First-principles data

Formula & Space group & Case & Method & Average volume per atom [Å^3/atom] \\
\hline
tetragonal HfSrZn₂ & P4/mmm, no. 123 & -2% [001] uniaxial strain & PBE & 22.4 \\
trigonal ordered In₀.₇₅Ga₀.₂₅Sb & P3m1, no. 156 & +4.5% biaxial strain parallel to (0001) & PBEsol & 35.4 \\
monoclinic PdPtTe₂ & C2/m, no. 12 & - & LDA & 21.9 \\
triclinic Al₂GaInN₄ & P1, no. 1 & - & r2SCAN & 11.8 \\